Computed values

At the PBE+D3(BJ) level, ordered Sb₂S₁.₅Se₁.₅ (P2/m) shows an average nearest-neighbor distance at the 6-coordinate Sb site of 2.823 Å.
According to PBE+D3(BJ), ordered SbCl₁.₅Br₁.₅ (Pm) has an average nearest-neighbor distance at the 6-coordinate Sb site of 2.764 Å.
According to DFT (PBE), TaSbV2O10 (Pm) has an average nearest-neighbor distance at the 6-coordinate Sb site of 1.990 Å.
According to DFT (PBEsol), Li5SbO5 (C2/m) has an average nearest-neighbor distance at the 6-coordinate Sb site of 1.994 Å.
According to DFT (PBE), TiSbSe₂Te₂ (Pm) has an average nearest-neighbor distance at the 6-coordinate Sb site of 2.901 Å.
According to PBE+D3(BJ), AgH₄SbO₄ (P2/m) has an average nearest-neighbor distance at the 6-coordinate Sb site of 2.321 Å.
At the DFT (PBEsol) level, TaSbO5 (Pm) shows an average nearest-neighbor distance at the 6-coordinate Sb site of 1.982 Å.
According to DFT (PBEsol), La₅N₄Sb (C2/m) has an average nearest-neighbor distance at the 6-coordinate Sb site of 3.343 Å.
At the DFT (PBE) level, Sr2InSbN4 (C2/m) shows an average nearest-neighbor distance at the 6-coordinate Sb site of 2.260 Å.
According to r2SCAN meta-GGA, Y₂Sc₂AlInSb₆ (P2/m) has an average nearest-neighbor distance at the 6-coordinate Sb site of 3.017 Å.